First-principles data

## Mg4CdS5 (space group I-4m2)
HSE06 results
theoretical minimum vertical gap between the valence and conduction bands: 3.73 eV
crystallographic density D_x: 2.65 g/cc
energy above the convex hull of competing phases: 19 meV atom⁻¹

## CoSnF6 (space group R-3)
HSE06 results
theoretical minimum vertical gap between the valence and conduction bands: 4.12 eV